DFT results

- zincite (zinc monoxide), substitutional Tc on the Zn site, charge +2, spin 1/2, about Cs symmetry, nucleus: O with 3 Zn at 2.02 Å and 1 Tc at 2.09 Å, 2.09 Å from the atom with the most spin: DD-PBE0 on HSE06 geometries (remark: the ground state is unsure) oxygen-17 quadrupole coupling constant (QCC) -2.09 MHz, site spin magnetisation (Voronoi-cell integration) 0.032 electrons
- splitting of surface-bound SiH$_{2}$I$_{2}$ into adsorbed SiHI$_{2}$ and one hydrogen adatom on the silicon-terminated (110) face of Mo$_{3}$Si precovered with 14.8 fluorine atoms per square nanometer, surface cell area 1.35 nm²: r²SCAN+rVV10//rev-vdW-DF2 (remark: not checked against measurements; the surface itself rearranges; the layer rearranges into a lower form than its reference; an adsorbed state may be short-lived; it may split as it lands; the layer rearranges into a higher form than its reference, and a lower one may exist; the layer has a lower arrangement that the search missed; may include a further rebuilding of the surface) energy change of the surface reaction, each species adsorbed on its own -0.19 eV
- amorphous SiOₓ with x = 1.75 (modelled as Si40O70), reaction Si-Si + HBr → Si-Br + H-Si of one molecule with one Si-Si bond, at one 2.32 Å bond picked for a low transition state, with the attacked Si bonded to 3 O and 1 Si, and the leaving Si to 3 O and 1 Si at angles of 104°, 114° and 115° to the bond, with the molecule beside it, before it reacts: r²SCAN+rVV10 (remark: the glass is a bond-switching model) d(Si_attacked–Si_leaving) 2.31 Å, distance of the molecule's bromine atom from the attacked silicon atom 3.67 Å, d(Br_molecule–H_transferred) 1.43 Å, Si···H distance (leaving atom to transferred atom) 4.86 Å
- the reaction Si2H6* → SiH3SiH2* + H* on Si-terminated tetragonal WSi2(112) precovered with 4.0 N(CH3)2 per nm², 1.24 nm² cell: r²SCAN+rVV10//rev-vdW-DF2 (remark: not checked against measurements) energy change of the surface reaction, each species adsorbed on its own -0.80 eV
- HfO$_{2}$ [Pca2$_{1}$], complex formed by nitrogen replacing oxygen and yttrium replacing hafnium ($\mathrm{N_{O}}$–$\mathrm{Y_{Hf}}$), lowest formation energy configuration for each q: DFT-HSE06 (remark: not checked against measurements) P$_{min}$ (q = 0), lowest principal value of the elastic dipole tensor P$_{ij}$ (P > 0 for expansion) 5.1 eV, median of the three elastic dipole tensor eigenvalues for the defect with charge 0 (positive when the crystal tends to expand) 16.9 eV, P$_{1}$ in the 0 charge state (elastic dipole principal values ordered P$_{1}$ ≥ P$_{2}$ ≥ P$_{3}$, positive for dilatation of the crystal) 22.9 eV
- aqueous-phase conversion of [Ge(OH)$_{6}$]²⁻ to [Ge(C$_{4}$H$_{3}$O$_{5}$)(OH)$_{3}$]²⁻ with uptake of one C$_{4}$H$_{6}$O$_{5}$ and release of 3 H$_{2}$O, ligand, in any protonation state: L-malate: LC-ωPBE-D3(BJ)/SMD//B3LYP-D4 with no outer waters (remark: not checked against measurements, and ωB97M-V/SMD's mean absolute error on binding constants is 9.3 log units) log K at 25 °C 27.4
- cyclo[CH(O)CHCHCHCHCH]_ad → CHCHCHCHCHCHO_ad on the (100) surface of Rh: harmonic transition-state theory on RPBE//rev-vdW-DF2 log10 of the forward rate constant in s⁻¹ at 200 °C 4.4, log10 of the forward rate constant in s⁻¹ at 300 °C 6.0, log10 of the forward rate constant in s⁻¹ at 400 °C 7.0, log10(k_−1/s⁻¹), reverse step, T = 300 °C 1.6
- clean (10$\bar{1}$0) surface of AlN, Hf atom (bonded to 3 N and H, and to 2 N of the surface) of adsorbed HfCp(NMe2)3 (with a ligand detached from its metal), 0.59 nm⁻² coverage: PBEsol ΔSCF on r²SCAN+rVV10 geometries (remark: not checked against measurements; partly dissociated, with a bond stretched by over 18%; at best metastable, as a reacted form is lower; less sure for a transition metal in a compound) ΔE$_{B}$(Hf 4f7/2) vs. gas-phase CpHf[N(CH3)2]3 (Hf bonded to 3 N and 5 C) 1.00 eV
- rupture of the Si–N linkage upon HF$_{2}$⁻ attack on Si(OH)$_{3}$–NHSiH$_{3}$ (a molecular model of silicon nitride) in aqueous media, associative path, 1 extra explicit water, 1 M etchant: ωB97M-V/C-PCM//B3LYP-D4 (remark: this method missed its lab check; with so few waters the separated reactants lie too high, so the etchant seems too reactive) complexation free energy at 25 °C (reactant complex minus separated reactants) 5.2 kJ mol⁻¹, G$_{rel}$ of the 1st TS (forming Si–F bond, 25 °C, zero at separated reactants) 37.8 kJ mol⁻¹, Gibbs free energy of the first intermediate (adduct) relative to the separated reactants at 25 °C 21.3 kJ mol⁻¹, ΔG‡ of TS2 (2 H transfers) measured from the separated reactants at 25 °C 68.4 kJ mol⁻¹, G$_{rel}$ of intermediate 2 (adduct, 25 °C, reference: reactants at infinite separation) 12.4 kJ mol⁻¹, ΔG(TS3, Si–N cleavage) vs. separated reactants at 25 °C 12.5 kJ mol⁻¹
- HfO$_{4}$Zr [Pc], complex formed by gallium replacing hafnium and tungsten replacing hafnium ($\mathrm{Ga_{Hf}}$–$\mathrm{W_{Hf}}$), polar orthorhombic phase, Hf and Zr in alternate (001) planes, charge -1, spin 1, about C1 symmetry, nucleus: Zr with 7 O at 2.02 to 2.31 Å, 3.41 Å from the atom with the most spin: r²SCAN on HSE06 geometries (remark: hardly checked against measurements for such a metal; the isotropic part lacks core polarization; in a test radical the isotropic part was over 25% off the all-electron value) anisotropic component (A∥ − A$_{iso}$)/2 of the ⁹¹Zr hyperfine tensor 0.23 MHz
- anatase O$_{2}$Ti, cobalt replacing titanium ($\mathrm{Co_{Ti}}$), charge -2, spin 3/2, about C2 symmetry, nucleus: O with 2 Ti at 1.83 to 1.92 Å and 1 Co at 2.02 Å, 2.02 Å from the atom with the most spin, mean of 2 alike: r²SCAN on HSE06 geometries oxygen-17 quadrupole coupling constant (QCC) -1.03 MHz, site spin magnetisation (Voronoi-cell integration) 0.041 electrons
- hydroxylated monoclinic ZrO2(-111), with 4.5 bridging OH per nm², surface O atom (bonded to H and 3 Zr; donating an H bond to Cl; 0.7 Å below the adsorbate-free surface's top heavy atom) beside intact adsorbed TaCl5, coverage 0.75 per nm²: r²SCAN+rVV10 (remark: a bond of the surface opens) O-H bond distance 0.97 Å, distance from O to its nearest bonded Zr neighbour 2.24 Å, longest O–Zr bond length 2.42 Å, length of the hydrogen bond donated to chlorine, measured between H and the acceptor 2.48 Å
- Cl-doped 2H-MoSe$_{2}$ (P63/mmc) with 2.08% of Se sites substituted (6.7×10²⁰ cm⁻³), layered bulk, q = 0 dopants in a periodic supercell, cell fixed at the host r2SCAN+rVV10 lattice, dopant site 3m, spin-orbit coupling not included: r²SCAN on r²SCAN+rVV10 geometries (remark: the same calculation in HSE06 missed its lab check; another form is close in energy, and other methods may prefer it; the sampled k-points may miss some valleys) electron effective mass from the plasma frequency (undoped host in jellium, same n) 0.673 mₑ, Drude plasma frequency of the pristine host with the same electron concentration and a uniform compensating background 1.17 eV
- V_O near the a-ZrO$_{2}$/a-SiO$_{2}$ interface, 0.3 Å deep in a-ZrO$_{2}$, measured from interface 1: HISS (remark: one site in one model; shallow levels aren't counted; a lower structure may be missing) thermodynamically stable charge state with E$_{F}$ at the valence band maximum of amorphous ZrO$_{2}$ 2 e, stable defect charge for the Fermi level at the bottom of the conduction band of amorphous ZrO$_{2}$ 0.00 e
- gaseous Co(CF3)(CO)4⁺, doublet, cation of: tetracarbonyl(trifluoromethyl)cobalt: ωB97X-D3(BJ) Co Hirshfeld charge 0.12 e, Hirshfeld charge on the CF₃ group -0.04 e, minimum Hirshfeld fragment charge of one carbonyl ligand 0.21 e, most positive carbonyl ligand charge (Hirshfeld) 0.24 e, spin population (Hirshfeld) of the cobalt atom 1.01, Hirshfeld spin population of the trifluoromethyl group -0.09
- CdTe:Br (F-43m, N_Br = 4.5×10²⁰ cm⁻³, 3.12% of Te sites), without spin-orbit coupling, r2SCAN+rVV10 cell size and shape kept as before doping, periodically spaced neutral dopants: LAK on r²SCAN geometries (remark: not checked against measurements) rigid-band Fermi level above the CBM of the pristine host at the same electron density 0.967 eV, density of states at the Fermi energy for a rigid-band model of the pristine host with equal electron density 2e+21 per eV per cm³